We ran DFT-LDA on CsKAgSb (space group Ama2, orthorhombic) (remark: doubtful: it includes the strain energy of another functional's geometry) and found that its ΔE_mix vs. Cmcm K2AgSb and Cmcm Cs2AgSb is 21.52 meV per atom.